Calculated properties

According to r2SCAN meta-GGA, CoCu [No. 65] (external pressure of 20 GPa) has a net magnetization of 0.84 Bohr magnetons per atom.
According to r2SCAN meta-GGA, TiTaSiGe [No. 59] (+1.2% (100) biaxial strain) has a mean atomic volume of 15.9 Å³/atom.
At the GGA-PBEsol level, NaLaTi₂O₆ (sodium lanthanum titanate) [No. 123] shows a calculated electronic band gap of 1.93 eV.
At the PET-OMat-S (machine-learned potential) level, MgMnSc₄Se₈ [No. 216] shows a compression modulus of 57 GPa.
At the GW (G0W0 from PBE) level, B1 zinc oxide ([110], [001] shear strain component = +1.5%) shows a calculated electronic band gap of 1.85 eV. As measured, unstrained ZnO (P63mc) has a band gap of 3.4 eV (298 K).
At the PBE+D3(BJ) level, Ag₂CuAl [No. 123] shows a calculated electronic band gap of 0.00 eV.
According to PBE+U, LiEuGa [No. 186] has a lattice parameter a of 9.652 Å and a lattice parameter c of 7.481 Å.
According to GGA-PBEsol, Ruddlesden-Popper Ba₂ZrO₄ [No. 139] has a wavenumber of the lowest-lying optical phonon at the Brillouin zone centre (negative if imaginary) of 82.61 cm-1 and an orientationally averaged electronic relative permittivity ε_r,∞ of 4.573.
According to PET-OMAD-S (machine-learned potential), Pb₆SeTe₅ [No. 12] has a compression modulus of 44 GPa.
At the r2SCAN meta-GGA level, GeSnO2 [P4mm] (remark: doubtful: it includes the strain energy of another functional's geometry) shows a formation energy of -1.20 eV atom⁻¹.
According to HSE06 hybrid DFT, Ti₂SiGeO₈ [No. 71] has a calculated minimum vertical band gap of 2.801 eV.
At the r2SCAN meta-GGA level, La₂LuAlO₆ [No. 12] shows a harmonic mean of the directional hole effective masses of 1.381 m₀.